First-principles data

compound & space group & theory & result \\
\hline
CoPtCu & Imm2 & DFT (r2SCAN) & net moment 0.80 μB/atom \\
TaRuN & P4/nmm & DFT (LDA) & density of states within about 0.2 eV of the Fermi level 0.702 states/eV per atom \\